Simulation summary

When TiTaW3 intermetallic (Cm) is calculated with r2SCAN meta-GGA, the mean net atomic charge of Ti from Bader analysis is 1.21 e, the mean net atomic charge of Ta from Bader analysis is 0.60 e and the mean net atomic charge of W from Bader analysis is -0.60 e. When SbPO2Cl6 (P2_1/c) is calculated with r2SCAN+rVV10, the mean net atomic charge of Sb from Bader analysis is 2.61 e, the mean net atomic charge of P from Bader analysis is 3.51 e, the mean net atomic charge of O from Bader analysis is -1.47 e and the mean net atomic charge of Cl from Bader analysis is -0.53 e. When Zn13Al3 intermetallic (Amm2) is calculated with r2SCAN meta-GGA, the mean net atomic charge of Zn from Bader analysis is -0.13 e and the mean net atomic charge of Al from Bader analysis is 0.55 e. We ran r2SCAN meta-GGA on lanthanum gallium arsenide (La10Ga3As3) (P-62m) and found that its mean net atomic charge of La from Bader analysis is 1.10 e, its mean net atomic charge of Ga from Bader analysis is -1.76 e and its mean net atomic charge of As from Bader analysis is -1.79 e. When VMo5 intermetallic (Cmmm) is calculated with r2SCAN meta-GGA, the mean net atomic charge of V from Bader analysis is 0.73 e and the mean net atomic charge of Mo from Bader analysis is -0.15 e. When rubidium silver fluoride (Rb4Ag3F10) (I4/mmm) is calculated with r2SCAN meta-GGA, the mean net atomic charge of Rb from Bader analysis is 0.91 e, the mean net atomic charge of Ag from Bader analysis is 1.21 e and the mean net atomic charge of F from Bader analysis is -0.73 e. When PtSbP (P21/c) is calculated with r2SCAN meta-GGA, the mean net atomic charge of Pt from Bader analysis is -0.54 e, the mean net atomic charge of Sb from Bader analysis is 0.64 e and the mean net atomic charge of P from Bader analysis is -0.10 e. When yttrium aluminum arsenide (Y5Al2As) (I4/mcm) is calculated with r2SCAN meta-GGA, the mean net atomic charge of Y from Bader analysis is 1.27 e, the mean net atomic charge of Al from Bader analysis is -2.10 e and the mean net atomic charge of As from Bader analysis is -2.05 e.